{"compound": "lithium ruthenium bismuth oxide LiRuBi2O6", "space_group": "P21/c", "system": "neutral Bi antisite on the Li site (BiLi), 40-atom cell, from the pure elements", "method": "r2SCAN+D3(BJ)-ATM", "remark": "not the ground state", "defect formation energy [eV]": 3.17}